Task: estimate the DD-r²SCAN result for the B_Si–Ge_Si complex in alpha-quartz silica (net spin 1 μB at charge -2 and 0 μB at charge -3, in a metastable form at charge -3) (remark: one charge is never the lowest (negative U); the pair isn't bound at some charges; an unsure charge correction; such values missed their lab check).
Answer: vertical photoionisation energy for electron release from charge state -3 3.77 eV and vertical emission energy for radiative hole capture at charge state -3 6.81 eV

Q: What does RPBE+D4 give for tetragonal MoSi2(110)/graphene-bilayer coincidence interface with Sb replacing Si (one solute atom per 0.71 nm², matched at 4:13 surface cells, rotated by 13.9°, graphene strained by 2.1% and 1.8%) (remark: not checked against measurements; an idealized interface, with no sites tried inside the graphene)?
A: The min E_seg vs. substitutional solute in bulk MoSi2 (E_seg < 0: segregation favored) is -1.70 eV.

Task: estimate the HSE06 result for F on O's site next to La on Zr's site in ZrSiO4 in I41/amd (charge +1, spin 1/2, about C1 symmetry, nucleus: F with 1 Si at 1.65 Å, 1 La at 2.41 Å and 1 Zr at 2.48 Å, part of the defect, 5.44 Å from the atom with the most spin) (remark: the defect's images may have set the spin's place).
Answer: local spin population from Voronoi analysis 0.000 electrons

Q: What does r²SCAN ΔSCF on r²SCAN+rVV10 geometries give for a C atom (bonded to 3 H and C; one of 2 alike) of intact adsorbed acetylacetone (enol) on adsorbate-free Ta (110) facet (coverage 0.81 per nm²) (remark: not checked against measurements)?
A: The core-level C 1s binding-energy shift (relative to C bonded to 3 H and C in gaseous Hacac, a mean over 2 such atoms, after adding the adsorbate-free surface's work function) is -1.19 eV, the initial-state part of the C 1s shift (relative to C bonded to 3 H and C in gaseous Hacac, a mean over 2 such atoms, after adding the adsorbate-free surface's work function) is 0.99 eV and the final-state (screening) part of the C 1s shift (relative to C bonded to 3 H and C in gaseous Hacac, a mean over 2 such atoms, after adding the adsorbate-free surface's work function) is -2.18 eV.

Q: What does transition-state theory on rev-vdW-DF2 with r²SCAN+rVV10's prefactor give for a single Zn atom adsorbed on TiN(111) with a monolayer of NH in the positions the next N layer would occupy (remark: the same calculation in r2SCAN+rVV10 missed its lab check on barriers; an idealized termination; only a scale, as the barrier is under 3 kT)?
A: The per-path rate constant for hopping in the lowest-barrier direction at 25 °C is 4.8e+11 s⁻¹, the per-path rate constant for hopping in the lowest-barrier direction at 100 °C is 5.1e+11 s⁻¹, the per-path rate constant for hopping in the lowest-barrier direction at 250 °C is 5.5e+11 s⁻¹ and the per-path rate constant for hopping in the lowest-barrier direction at 400 °C is 5.7e+11 s⁻¹.

Task: estimate the PBEsol result for wurtzite Al0.67Sc0.33N with substitutional Si (4.17% of cations) and substitutional C (4.17% of anions) (stress-free, one quasi-random Al30Sc16Si2C2N46 cell) (remark: the same calculation in HSE06 missed its lab check).
Answer: calculated energy gap (counting any defect levels) 2.1 eV

Task: estimate the DD-r²SCAN result for the Ga_Zn–V_O complex in ZnO (zinc oxide) (net spin 1 μB at charge +2 and 0 μB at charge +1) (remark: one charge is never the lowest (negative U); the pair isn't bound at some charges).
Answer: charge-state transition level (+2/+1) referenced to the VBM 1.40 eV and charge-state transition level (+2/+1) under the CBM 1.95 eV

Task: estimate the harmonic transition-state theory on optB88-vdW//rev-vdW-DF2 result for Si3H8* → SiH3SiHSiH3* + H* on Co/Si-terminated CoSi(100) with 1.9 (Cp) per nm² already adsorbed (1.56 nm² cell) (remark: the same calculation in rev-vdW-DF2 missed its lab check on clean surfaces' barriers; an adsorbate has partly split; an adsorbed state may be short-lived; it may split as it lands).
Answer: base-10 logarithm of the forward reaction rate constant in s⁻¹ at 200 °C 10.5, base-10 logarithm of the forward reaction rate constant in s⁻¹ at 300 °C 11.0 and base-10 logarithm of the forward reaction rate constant in s⁻¹ at 400 °C 11.4